First-principles data

When D023 hafnium trialuminide (+1.5% equibiaxial strain in (100)) is calculated with r2SCAN meta-GGA, the density of states within about 0.2 eV of the Fermi level is 0.268 states/eV per atom, the energy relative to the unstrained cell is 5.634 meV/atom and the mean in-plane stress, positive in tension is 3.526 GPa.

When Ni₆MoNb in P6̄m2 is calculated with DFT (PBE), the density of states within about 0.2 eV of the Fermi level is 0.723 states/eV per atom.